formula & symmetry & method & mixing enthalpy with respect to Pbca ZrO$_{2}$ and Pbca SnO$_{2}$ [meV per atom] \\
\hline
ZrSnO$_{4}$ & P2$_{1}$2$_{1}$2$_{1}$ & MACE-MPA-0 (machine-learned potential) & 32.49 \\